When hexagonal BN (+1% (0001) biaxial strain) is calculated with DFT (LDA), the conduction-band effective mass is 0.50 m₀.
When Sr2HfTiO6 [P4/mmm] (under uniaxial strain of +0.5% in the [100] direction) is calculated with DFT-PBEsol, the conduction-band effective mass is 0.63 m₀.
When SI [Aea2] is calculated with rev-vdW-DF2, the conduction-band effective mass is 0.74 m₀.
We ran DFT (r2SCAN) on BaPbSn2O6 [Amm2] (+0.5% (001) biaxial strain) and found that its conduction-band effective mass is 0.25 m₀.
We ran DFT-PBEsol on spinel Ni2GeO4 (+1.5% (001) biaxial strain) (remark: doubtful) and found that its conduction-band effective mass is 0.77 m₀.
We ran DFT (r2SCAN) on TaNbO5 [P2/m] (+1% biaxial strain in (100), no Poisson relaxation) (remark: doubtful) and found that its conduction-band effective mass is 0.72 m₀.
We ran DFT-PBE on vacancy-ordered double perovskite Cs2PbCl6 [Fm-3m] and found that its conduction-band effective mass is 0.63 m₀.
We ran DFT-PBEsol on ordered Ti0.5Zr0.5O2 [Cmmm] (remark: doubtful) and found that its conduction-band effective mass is 0.90 m₀.
When In3GaSe2S2 [P3m1] is calculated with PBE+D3(BJ), the conduction-band effective mass is 0.11 m₀.
When RbAgO [I4/mmm] is calculated with DFT (r2SCAN), the conduction-band effective mass is 0.58 m₀.
We ran DFT-PBE on ordered Si0.5Ge0.5 [C2/m] (+1.5% (100) biaxial strain) (remark: doubtful) and found that its conduction-band effective mass is 0.11 m₀.
When Ge7Si5 [C2] is calculated with DFT-PBEsol (remark: doubtful), the conduction-band effective mass is 0.26 m₀.